C₆H₁₂PN₃S (space group R3m) / r2SCAN+rVV10 / nearest neighbours (C–H): 1.09 Å / nearest neighbours (C–N): 1.47 Å / nearest neighbours (C–P): 1.83 Å / nearest neighbours (P–S): 1.96 Å
TiK₂HF₇ (space group P2₁/m) / r2SCAN / nearest neighbours (H–F): 0.96 Å / nearest neighbours (Ti–F): 1.86 Å / nearest neighbours (K–F): 2.67 Å
RhMn₃Se₆ (space group R3) / r2SCAN / nearest neighbours (Rh–Se): 2.50 Å / nearest neighbours (Mn–Se): 2.54 Å
rubidium stannate (space group Cmcm) / r2SCAN / nearest neighbours (Sn–O): 1.94 Å / nearest neighbours (Rb–O): 2.80 Å
YLa₂Cs₃O₆ (space group C2/m) / r2SCAN / nearest neighbours (Y–O): 2.34 Å / nearest neighbours (La–O): 2.47 Å / nearest neighbours (Cs–O): 3.08 Å
ZnNdFrSe₃ (space group Cmcm) / r2SCAN+rVV10 / nearest neighbours (Zn–Se): 2.43 Å / nearest neighbours (Nd–Se): 2.93 Å / nearest neighbours (Fr–Se): 3.68 Å
Rh₃Sc₂Y₃ (space group Cmcm) / r2SCAN / nearest neighbours (Sc–Rh): 2.61 Å / nearest neighbours (Y–Rh): 2.92 Å
Cs2GdYS4 (space group P-3m1) / r2SCAN+rVV10 / nearest neighbours (Y–S): 2.77 Å / nearest neighbours (Gd–S): 2.79 Å / nearest neighbours (Cs–S): 3.46 Å
BiAg₃S₃ (space group R3c) / r2SCAN / nearest neighbours (Ag–S): 2.46 Å / nearest neighbours (Bi–S): 2.59 Å
SnCuNa₃Se₄ (space group P2₁/c) / r2SCAN+rVV10 / nearest neighbours (Cu–Se): 2.40 Å / nearest neighbours (Sn–Se): 2.53 Å / nearest neighbours (Na–Se): 2.92 Å
Hg₃S₂I₂ (space group Imma) / r2SCAN+rVV10 / nearest neighbours (Hg–S): 2.41 Å / nearest neighbours (Hg–I): 3.03 Å
Bi₄Ti₃Ba (space group Fmmm) / r2SCAN+rVV10 / nearest neighbours (Ti–Bi): 2.87 Å / nearest neighbours (Ba–Bi): 3.52 Å
Bi₄Zn₂Cu₂Sr₃ (space group P-3m1) / r2SCAN+rVV10 / nearest neighbours (Cu–Bi): 2.66 Å / nearest neighbours (Zn–Bi): 2.77 Å / nearest neighbours (Sr–Bi): 3.37 Å
AcYF₆ (space group P4₂/m) / r2SCAN / nearest neighbours (Y–F): 2.19 Å / nearest neighbours (Ac–F): 2.40 Å
AgBaAsTe₃ (space group P2₁/m) / r2SCAN+rVV10 / nearest neighbours (As–Te): 2.70 Å / nearest neighbours (Ag–Te): 2.88 Å / nearest neighbours (Ba–Te): 3.44 Å
PaPdI₆ (space group C2/m) / r2SCAN+rVV10 / nearest neighbours (Pd–I): 2.77 Å / nearest neighbours (Pa–I): 2.91 Å
C₁₀H₈CdN₆Se₂ (space group P2₁/c) / r2SCAN+rVV10 / nearest neighbours (C–H): 1.08 Å / nearest neighbours (C–N): 1.17 Å / nearest neighbours (C–Se): 1.79 Å / nearest neighbours (Cd–N): 2.30 Å
Al₂Zn₂La (space group P4/nmm) / r2SCAN / nearest neighbours (Zn–Al): 2.51 Å / nearest neighbours (La–Al): 3.30 Å
Pt₄Sc₅Ge₆ (space group Immm) / r2SCAN / nearest neighbours (Ge–Ge): 2.44 Å / nearest neighbours (Pt–Ge): 2.46 Å / nearest neighbours (Sc–Ge): 2.74 Å
AlMgCu₂Te₄ (space group I-42m) / r2SCAN+rVV10 / nearest neighbours (Cu–Te): 2.57 Å / nearest neighbours (Al–Te): 2.63 Å / nearest neighbours (Mg–Te): 2.76 Å
TaCr4Ga (space group F-43m) / r2SCAN / nearest neighbours (Cr–Cr): 2.37 Å / nearest neighbours (Cr–Ga): 2.81 Å / nearest neighbours (Ta–Cr): 2.82 Å
ScIr2B2 (space group I4/mmm) / r2SCAN / nearest neighbours (B–B): 1.98 Å / nearest neighbours (Ir–B): 2.21 Å / nearest neighbours (Sc–Ir): 2.85 Å
Tl2SeS2 (space group Cmc21) / r2SCAN+rVV10 / nearest neighbours (Se–S): 2.24 Å / nearest neighbours (Tl–S): 3.10 Å
ULa₃K₄S₈ (space group R-3m) / r2SCAN+rVV10 / nearest neighbours (U–S): 2.85 Å / nearest neighbours (La–S): 2.90 Å / nearest neighbours (K–S): 3.21 Å